Pd substituting for Ag (10-fold site) in SrAuAg2 (R3m) (1 in 16) was studied in PET-OMat-S (machine-learned potential), where its energy of substitution equals -0.4 eV.
Within r2SCAN, a neutral carbon-on-nitrogen antisite (site 2 of 3) in Zr8C3N4 (C2/m, monoclinic) (30-atom cell, from the pure elements) is found to have a formation energy E_f of 1.5 eV.
Within LDA, Cs3Y3Zn3BiSe8 (Cm, monoclinic) (middle pair) (remark: doubtful: it includes the strain energy of another functional's geometry) is found to have an E_int of the pair (< 0 for attraction) of -0.269 eV.
the (1 0 1) IrCo4Al5 surface (P4/mmm, tetragonal) (11.2 Å film) was studied in HSE12s (remark: doubtful), where its electron work function equals 4.1 eV.